Simulation summary

Within r²SCAN+rVV10, Hf0.5Zr0.5O2:Sr (Pca2₁, 3.12% cation-site substitution, 1.56% of O sites vacant for charge balance) ((001) film, biaxial strain ε = +2%, one quasi-random cation arrangement in a Zr16Hf15SrO63 cell) is found to have a mean Born effective charge of Sr of 2.62 e, a mean Born effective charge of Hf of 5.22 e, a mean Born effective charge of Zr of 5.29 e and a mean Born effective charge of O of -2.63 e.